Computed values

harmonic transition-state theory on RPBE//rev-vdW-DF2 gives the reaction TiCp2* + H* → Ti(Cp)* + CpH* on Si-terminated TiSi(210) (axes b < c < a) (remark: the surface itself rearranges; the path may rise further; a lower minimum lies just before the saddle; only an estimate, as no saddle converged) a log10(kf/s⁻¹) at 200 °C, per site at unit coverages of -2.1, a log10(kf/s⁻¹) at 300 °C, per site at unit coverages of 0.5 and a log10(kf/s⁻¹) at 400 °C, per site at unit coverages of 2.3.

harmonic transition-state theory on rev-vdW-DF2 gives the reaction NiCp(NO)* → Ni(cyclo[CCHCHCHCH])(NO)* + H* on Ni-terminated δ-Ni2Si(100) (axes b < a < c) precovered with 5.7 CH3 per nm² (1.05 nm² cell) (remark: this method missed its lab check on clean surfaces' barriers; the layer rearranges into a higher form than its reference, and a lower one may exist; may be too fast, as any rise to the separated fragments isn't counted) a log10 of the forward rate constant in s⁻¹ at 200 °C of 0.3, a log10 of the forward rate constant in s⁻¹ at 300 °C of 2.7, a log10 of the forward rate constant in s⁻¹ at 400 °C of 4.4 and a log₁₀ of the reaction probability per gas-surface collision at 300 °C, without blocking by the layer of -2.6.

harmonic transition-state theory on rev-vdW-DF2 gives the decomposition of Al(C₂H₅)₃* to Al(C₂H₅)₂* + C₂H₅* on PF₃-covered Al/Ni-terminated NiAl(110) at 2.1 PF₃/nm² (surface cell area 0.94 nm²) (remark: this method missed its lab check on clean surfaces' barriers; may be too fast, as any rise to the separated fragments isn't counted) a log10 of the forward rate constant in s⁻¹ at 200 °C of 12.4, a log10 of the forward rate constant in s⁻¹ at 300 °C of 12.5, a log10 of the forward rate constant in s⁻¹ at 400 °C of 12.6 and a log₁₀ of the reaction probability per gas-surface collision at 300 °C, without blocking by the layer of 0.0.

harmonic transition-state theory on r2SCAN+rVV10//rev-vdW-DF2 predicts that the reaction AlH3I* + ZrI3* → ZrHI3* + AlH2I* on Al-terminated D023-ZrAl3(110) (remark: the same calculation in rev-vdW-DF2 missed its lab check on barriers) has a log10(kf/s⁻¹) at 200 °C, per site at unit coverages of 11.2, a log10(kf/s⁻¹) at 300 °C, per site at unit coverages of 11.5, a log10(kf/s⁻¹) at 400 °C, per site at unit coverages of 11.8 and a log10(k_rev/s⁻¹) at 300 °C, per site at unit coverages of 5.7.

harmonic transition-state theory on optB88-vdW//rev-vdW-DF2 predicts that the reaction Mo(CH2CHCH2)Cp(CO)2* → MoCp(CO)2* + CH2CHCH2* on Mo(110) precovered with 4.6 O per nm² (1.75 nm² cell) (remark: the same calculation in rev-vdW-DF2 missed its lab check on clean surfaces' barriers; may be too fast, as any rise to the separated fragments isn't counted) has a log10 of the forward rate constant in s⁻¹ at 200 °C of 8.2, a log10 of the forward rate constant in s⁻¹ at 300 °C of 9.0 and a log10 of the forward rate constant in s⁻¹ at 400 °C of 9.5.

harmonic transition-state theory on r2SCAN+rVV10//rev-vdW-DF2 predicts that CCHCH₂CHC* dissociation to CCHCHCHC* + H* at the (111) surface of platinum (remark: the same calculation in rev-vdW-DF2 missed its lab check on barriers) has a log10 of the forward rate constant in s⁻¹ at 200 °C of 1.8, a log10 of the forward rate constant in s⁻¹ at 300 °C of 3.8, a log10 of the forward rate constant in s⁻¹ at 400 °C of 5.2 and a log10(k_rev/s⁻¹) at 300 °C, per site at unit coverages of 3.3.

harmonic transition-state theory on rev-vdW-DF2 predicts that the dissociation of adsorbed SiCl₂I into adsorbed SiClI and Cl on Ni/Si-terminated NiSi(010) (b < a < c setting) (remark: this method missed its lab check on barriers) has a log10 of the forward rate constant in s⁻¹ at 200 °C of 11.2, a log10 of the forward rate constant in s⁻¹ at 300 °C of 11.5, a log10 of the forward rate constant in s⁻¹ at 400 °C of 11.7 and a log10(k_rev/s⁻¹) at 300 °C, per site at unit coverages of 4.4.

harmonic transition-state theory on rev-vdW-DF2 gives the elementary step Ir(CH₂CHCH₂)(CO)₃* + O* → Ir(CH₂CHCH₂)(CO)₂* + CO₂* on Ir(100) (remark: this method missed its lab check on barriers; only an estimate, as no saddle converged) a log10(kf/s⁻¹) at 200 °C, per site at unit coverages of 0.1, a log10(kf/s⁻¹) at 300 °C, per site at unit coverages of 2.4, a log10(kf/s⁻¹) at 400 °C, per site at unit coverages of 4.0 and a log10(k_rev/s⁻¹) at 300 °C, per site at unit coverages of 6.6.

harmonic transition-state theory on optB88-vdW//rev-vdW-DF2 predicts that CH₃NHCCH* dissociating to CH₃NCCH* + H* on Al/Cu-terminated θ-CuAl₂(101) (remark: the same calculation in rev-vdW-DF2 missed its lab check on barriers; the surface itself rearranges) has a log10 of the forward rate constant in s⁻¹ at 200 °C of -0.1, a log10 of the forward rate constant in s⁻¹ at 300 °C of 2.1, a log10 of the forward rate constant in s⁻¹ at 400 °C of 3.7, a log10(k_rev/s⁻¹) at 300 °C, per site at unit coverages of 3.2 and a common logarithm of the reaction probability per molecule striking the surface from the gas at 300 °C of 0.0.

harmonic transition-state theory on optB88-vdW//rev-vdW-DF2 predicts that the decomposition of surface-bound BH₃ to surface-bound BH₂ and H on Ru(0001) with 6.9 coadsorbed Cl atoms per nm² (surface cell area 1.02 nm²) (remark: the same calculation in rev-vdW-DF2 missed its lab check on clean surfaces' barriers; the saddle has no imaginary mode on a rigid slab; the saddle is mainly another motion than the bond's breaking) has a log10 of the forward rate constant in s⁻¹ at 200 °C of 11.5, a log10 of the forward rate constant in s⁻¹ at 300 °C of 11.8, a log10 of the forward rate constant in s⁻¹ at 400 °C of 12.0 and a log10(k_rev/s⁻¹) at 300 °C, per site at unit coverages of 9.2.

harmonic transition-state theory on RPBE//rev-vdW-DF2 predicts that the reaction CHNH* → CH* + NH* on Sc/Si-terminated ScSi(010) (axes c < a < b) has a log10 of the forward rate constant in s⁻¹ at 200 °C of 1.4, a log10 of the forward rate constant in s⁻¹ at 300 °C of 3.5, a log10 of the forward rate constant in s⁻¹ at 400 °C of 5.0 and a log10(k_rev/s⁻¹) at 300 °C, per site at unit coverages of 1.6.

harmonic transition-state theory on r2SCAN+rVV10//rev-vdW-DF2 predicts that SiH₂Cl₂* → SiH₂Cl* + Cl* on Si-terminated Mo₃Si(110) with 8.9 Cl nm⁻² preadsorbed (surface cell area 1.35 nm²) (remark: the same calculation in rev-vdW-DF2 missed its lab check on clean surfaces' barriers; it may split as it lands; the layer rearranges into a higher form than its reference, and a lower one may exist; DFT didn't follow the whole path) has a log10 of the forward rate constant in s⁻¹ at 200 °C of -23.0, a log10 of the forward rate constant in s⁻¹ at 300 °C of -17.1 and a log10 of the forward rate constant in s⁻¹ at 400 °C of -12.9.

harmonic transition-state theory on r2SCAN+rVV10//rev-vdW-DF2 predicts that the reaction Al(C2H5)(EtCp)* → Al(C2H5)* + (EtCp)* on Al-terminated Ni2Al3(10-11) (remark: the same calculation in rev-vdW-DF2 missed its lab check on barriers; an adsorbate's ring lies on the surface, and has nearly left its metal; the saddle has no imaginary mode on a rigid slab; the barrier may be too low, as DFT didn't follow the whole path) has a log10 of the forward rate constant in s⁻¹ at 200 °C of 11.9, a log10 of the forward rate constant in s⁻¹ at 300 °C of 12.0 and a log10 of the forward rate constant in s⁻¹ at 400 °C of 12.1.

harmonic transition-state theory on optB88-vdW//rev-vdW-DF2 predicts that the reaction AlH(CH3)2* → Al(CH3)2* + H* on Al-terminated γ-TiAl(110) precovered with 17.5 F per nm² (surface cell area 1.37 nm²) (remark: the same calculation in rev-vdW-DF2 missed its lab check on clean surfaces' barriers; the surface itself rearranges; an adsorbed state may be short-lived; it may split as it lands; the layer has a lower arrangement that the search missed; the barrier may be too high, as the path starts above the reactants' lowest state; the layer rearranges into a higher form than its reference, and a lower one may exist; the search may have missed a lower arrangement of the layer; may include a further rebuilding of the surface) has a log10 of the forward rate constant in s⁻¹ at 200 °C of 1.3, a log10 of the forward rate constant in s⁻¹ at 300 °C of 3.3 and a log10 of the forward rate constant in s⁻¹ at 400 °C of 4.7.

harmonic transition-state theory on RPBE//rev-vdW-DF2 predicts that the reaction Ti(CH3CH(CH3)O)3(CH3C(CH3)O)* → Ti(CH3CH(CH3)O)3* + CH3C(CH3)O* on Si/Ti-terminated C54-TiSi2(131) (axes a < b < c) has a log10 of the forward rate constant in s⁻¹ at 200 °C of 8.7, a log10 of the forward rate constant in s⁻¹ at 300 °C of 9.5, a log10 of the forward rate constant in s⁻¹ at 400 °C of 10.1 and a log10(k_rev/s⁻¹) at 300 °C, per site at unit coverages of -8.7.

harmonic transition-state theory on rev-vdW-DF2 gives the reaction WH2Cp2* → WHCp2* + H* on W(110) (remark: this method missed its lab check on barriers; an adsorbate's ring lies on the surface, and has nearly left its metal; it probably has a faster way to split) a log10 of the forward rate constant in s⁻¹ at 200 °C of 11.5, a log10 of the forward rate constant in s⁻¹ at 300 °C of 11.9, a log10 of the forward rate constant in s⁻¹ at 400 °C of 12.2 and a log10(k_rev/s⁻¹) at 300 °C, per site at unit coverages of 9.7.

harmonic transition-state theory on RPBE//rev-vdW-DF2 predicts that the reaction Hf(NH2)Cp2* → HfCp2(NH)* + H* on Hf/N-terminated HfN(100) has a log10 of the forward rate constant in s⁻¹ at 200 °C of 2.5, a log10 of the forward rate constant in s⁻¹ at 300 °C of 4.3 and a log10 of the forward rate constant in s⁻¹ at 400 °C of 5.6.

harmonic transition-state theory on rev-vdW-DF2 gives the reaction Rh(acac)(cod)* → Rh(cod)* + acac* on Rh(211) precovered with 11.2 B per nm² (1.78 nm² cell, acac: acetylacetonate, cod: 1,5-cyclooctadiene) (remark: this method missed its lab check on clean surfaces' barriers; the surface itself rearranges; may be too fast, as any rise to the separated fragments isn't counted) a log10 of the forward rate constant in s⁻¹ at 200 °C of 9.6, a log10 of the forward rate constant in s⁻¹ at 300 °C of 10.2 and a log10 of the forward rate constant in s⁻¹ at 400 °C of 10.7.

harmonic transition-state theory on r2SCAN+rVV10//rev-vdW-DF2 gives the dissociation of adsorbed SiFI₃ into adsorbed SiFI₂ and adsorbed I on the Si-terminated (021) surface of ZrSi₂ (c < a < b setting) (remark: the same calculation in rev-vdW-DF2 missed its lab check on barriers; the saddle is mainly another motion than the bond's breaking) a log10 of the forward rate constant in s⁻¹ at 200 °C of 12.1, a log10 of the forward rate constant in s⁻¹ at 300 °C of 12.1, a log10 of the forward rate constant in s⁻¹ at 400 °C of 12.2, a log10(k_rev/s⁻¹) at 300 °C, per site at unit coverages of -5.0 and a common logarithm of the reaction probability per molecule striking the surface from the gas at 300 °C of -0.1.

harmonic transition-state theory on rev-vdW-DF2 gives the reaction Co(Me-amd)* + H* → Co* + HMe-amd* on Co/Si-terminated CoSi2(110) (HMe-amd: N,N'-dimethylacetamidine, Me-amd: N,N'-dimethylacetamidinate) (remark: this method missed its lab check on barriers) a log10(kf/s⁻¹) at 200 °C, per site at unit coverages of 2.5, a log10(kf/s⁻¹) at 300 °C, per site at unit coverages of 4.3, a log10(kf/s⁻¹) at 400 °C, per site at unit coverages of 5.7 and a log10(k_rev/s⁻¹) at 300 °C, per site at unit coverages of 4.1.

harmonic transition-state theory on rev-vdW-DF2 predicts that the decomposition of Rh(CH₂CHCH₂)(CO)₂* to Rh(CO)₂* + CH₂CHCH₂* on C₂H₅-covered Al/Rh-terminated RhAl(110) at 4.0 C₂H₅/nm² (surface cell area 1.01 nm²) (remark: this method missed its lab check on clean surfaces' barriers; the layer rearranges into a higher form than its reference, and a lower one may exist; DFT didn't follow the whole path; may be too fast, as any rise to the separated fragments isn't counted) has a log10 of the forward rate constant in s⁻¹ at 200 °C of 0.1, a log10 of the forward rate constant in s⁻¹ at 300 °C of 2.4 and a log10 of the forward rate constant in s⁻¹ at 400 °C of 4.1.

harmonic transition-state theory on optB88-vdW//rev-vdW-DF2 gives the reaction SiH3Cl* → SiH2Cl* + H* on Si-terminated tetragonal MoSi2(112) precovered with 1.8 C6H6 per nm² (1.65 nm² cell) (remark: the same calculation in rev-vdW-DF2 missed its lab check on clean surfaces' barriers; DFT didn't follow the whole path) a log10 of the forward rate constant in s⁻¹ at 200 °C of 7.8, a log10 of the forward rate constant in s⁻¹ at 300 °C of 8.4, a log10 of the forward rate constant in s⁻¹ at 400 °C of 8.9 and a log₁₀ of the reaction probability per gas-surface collision at 300 °C, without blocking by the layer of -2.0.

harmonic transition-state theory on optB88-vdW//rev-vdW-DF2 gives the reaction Co(CH3N(CH2)CH2CH2N(CH3)CH3)* → Co* + CH3N(CH2)CH2CH2N(CH3)CH3* on Al/Co-terminated CoAl(110) precovered with 2.2 I per nm² (surface cell area 0.91 nm²) (remark: the same calculation in rev-vdW-DF2 missed its lab check on clean surfaces' barriers; the barrier may be too high, as the path starts above the reactants' lowest state; only an estimate, as no saddle converged) a log10 of the forward rate constant in s⁻¹ at 200 °C of -3.8, a log10 of the forward rate constant in s⁻¹ at 300 °C of -0.9, a log10 of the forward rate constant in s⁻¹ at 400 °C of 1.2 and a log10(k_rev/s⁻¹) at 300 °C, per site at unit coverages of 2.6.

harmonic transition-state theory on rev-vdW-DF2 predicts that W(CH₃)₆* → W(CH₂)(CH₃)₅* + H* on Cl-precovered, Si-terminated tetragonal WSi₂(112) (6.4 Cl/nm²) (surface cell area 1.24 nm²) (remark: this method missed its lab check on clean surfaces' barriers; the surface itself rearranges; an adsorbed state may be short-lived; only a state on top of the layer, and a chemisorbed one may have been missed; the layer has a lower arrangement that the search missed; the layer rearranges into a higher form than its reference, and a lower one may exist; may include a further rebuilding of the surface; only an estimate, as no saddle converged; may be too fast, as any rise to the separated fragments isn't counted) has a log10 of the forward rate constant in s⁻¹ at 200 °C of 1.6, a log10 of the forward rate constant in s⁻¹ at 300 °C of 3.2 and a log10 of the forward rate constant in s⁻¹ at 400 °C of 4.4.

harmonic transition-state theory on optB88-vdW//rev-vdW-DF2 predicts that Co(CO)₃(NO)* → Co(CO)₂(NO)* + CO* on the (100) face of CoSi, Co/Si-terminated, with 3.4 CO nm⁻² preadsorbed (surface cell area 1.17 nm²) (remark: the same calculation in rev-vdW-DF2 missed its lab check on clean surfaces' barriers; an adsorbed state may be short-lived; it may split as it lands; no saddle, as the path falls straight to the products; may be too fast, as any rise to the separated fragments isn't counted; further bonds break past the saddle) has a log10 of the forward rate constant in s⁻¹ at 200 °C of 12.2, a log10 of the forward rate constant in s⁻¹ at 300 °C of 12.2 and a log10 of the forward rate constant in s⁻¹ at 400 °C of 12.3.

harmonic transition-state theory on RPBE//rev-vdW-DF2 gives SiH₃CH₃* dissociation to SiH₂CH₃* + H* on the Si-terminated (011) surface of MnP-type RhSi, axes ordered b < a < c, with a precoverage of 12.6 Si per nm² (surface cell area 1.58 nm²) (remark: the search may have missed a lower arrangement of the layer; the reactant is unbound in this method, so this means little) a log10 of the forward rate constant in s⁻¹ at 200 °C of 4.9, a log10 of the forward rate constant in s⁻¹ at 300 °C of 6.0 and a log10 of the forward rate constant in s⁻¹ at 400 °C of 6.9.

harmonic transition-state theory on rev-vdW-DF2 gives the surface reaction Al(N(CH₃)₂)2Cl(ads) → Al(N(CH₃)₂)Cl(ads) + N(CH₃)₂(ads) on RuAl(110) with mixed Al/Ru termination (remark: this method missed its lab check on barriers) a log10 of the forward rate constant in s⁻¹ at 200 °C of 6.5, a log10 of the forward rate constant in s⁻¹ at 300 °C of 7.6, a log10 of the forward rate constant in s⁻¹ at 400 °C of 8.4, a log10(k_rev/s⁻¹) at 300 °C, per site at unit coverages of 9.8 and a common logarithm of the reaction probability per molecule striking the surface from the gas at 300 °C of 0.0.

harmonic transition-state theory on optB88-vdW//rev-vdW-DF2 predicts that the reaction C2H2* → 2 CH* on Si-terminated HfSi(210) (axes b < c < a) (remark: the same calculation in rev-vdW-DF2 missed its lab check on barriers) has a log10 of the forward rate constant in s⁻¹ at 200 °C of 1.1, a log10 of the forward rate constant in s⁻¹ at 300 °C of 3.3, a log10 of the forward rate constant in s⁻¹ at 400 °C of 4.8, a log10(k_rev/s⁻¹) at 300 °C, per site at unit coverages of 1.5 and a common logarithm of the reaction probability per molecule striking the surface from the gas at 300 °C of 0.0.

harmonic transition-state theory on optB88-vdW//rev-vdW-DF2 predicts that the reaction Co(CH3CH(CH2)NC(CH3)NCH(CH3)CH3)(iPr-amd)* → Co(iPr-amd)* + CH3CH(CH2)NC(CH3)NCH(CH3)CH3* on Co(0001) (iPr-amd: N,N'-diisopropylacetamidinate) (remark: the same calculation in rev-vdW-DF2 missed its lab check on barriers; the barrier may be far too high, as the path may not begin at the reactant's lowest pose) has a log10 of the forward rate constant in s⁻¹ at 200 °C of 9.0, a log10 of the forward rate constant in s⁻¹ at 300 °C of 10.0, a log10 of the forward rate constant in s⁻¹ at 400 °C of 10.7 and a log10(k_rev/s⁻¹) at 300 °C, per site at unit coverages of 8.4.